{"formula": "cooperite (platinum(II) sulfide)", "case": "substitutional P impurity at the S site, P doping level: 12.5%", "xc": "r²SCAN", "unit-cell parameter a [Å]": 3.481, "lattice constant c [Å]": 6.171, "average distance from the dopant site to its 4 nearest neighbors [Å]": 2.287, "ΔV_atom/V_atom [%]": 0.086}
{"formula": "nickel arsenide", "case": "film, in (112̄0) orientation,, approx. thickness 7 Å, Fe instead of the outermost Ni", "xc": "GGA-PBE", "net magnetization [Bohr magnetons per atom]": 0.36}
{"formula": "tantalum arsenide", "sg": "No. 109", "case": "(100) surface, 3.5 Å slab", "xc": "GGA-PBE", "remark": "doubtful: the gap is so narrow that the bands may be crossed or inverted", "calculated band gap [eV]": 0.12}
{"formula": "Pb₆Sn₂Se₃Te₅", "sg": "No. 38", "xc": "GGA-PBEsol", "atomic volume [Å3/atom]": 30.9}
{"formula": "CrAsBr", "sg": "P3m1", "case": "sheet, 4 layers", "xc": "rev-vdW-DF2", "remark": "doubtful", "work function φ [eV]": 5.08}
{"formula": "W2TaMo", "sg": "Ama2", "xc": "r²SCAN", "formation enthalpy [eV/atom]": 0.11}
{"formula": "wurtzite aluminum phosphide", "case": "neutral H in an interstitial position, Al-rich limit, 36-atom supercell", "xc": "AM05", "remark": "doubtful: it includes the strain energy of another functional's geometry", "ΔEf [eV]": 1.95}
{"formula": "zirconium tetraiodide", "sg": "No. 13", "xc": "PW91", "calculated band gap [eV]": 1.72}